{"compound": "amorphous SiO2 with 4.1 OH per nm²", "system": "tris(acetylacetonato)ruthenium adsorbed on a full inhibitor layer of bis(dimethylamino)dimethylsilane (bound by SiMe2(NMe2)2 + H* → SiC4H12N* + C2H7N; 2.1 per nm²), 1.45 nm² cell, gas at 10 Pa", "method": "transition-state theory on rev-vdW-DF2//r2SCAN+rVV10", "remark": "not checked against measurements; crowded by its periodic images; one patch of a glass that a learned potential made; the slab has a lower form; with estimated vibrations", "log10 of the equilibrium fractional coverage by the intact molecule, ignoring reactions (250 °C)": -8.4}